{"compound": "orthorhombic TlCrSn2Se6", "space_group": "Cmcm", "method": "r²SCAN+rVV10", "magnetic moment [μ_B/atom]": 0.00}
{"compound": "orthorhombic TiCuSi", "space_group": "Pnma", "method": "r²SCAN+rVV10, from the optical spectrum", "free-carrier plasma frequency ωp [eV]": 2.69}
{"compound": "orthorhombic IrSBr", "space_group": "Pmmn", "method": "QSGW", "minimum vertical gap Eg,dir in qsGW [eV]": 1.34}
{"compound": "1T-hafnium disulfide", "method": "r²SCAN+D4", "sliding energy barrier [meV/Å²]": 1.65, "interlayer slip barrier (harder-to-shear interface if there are two) [meV/Å²]": 1.65}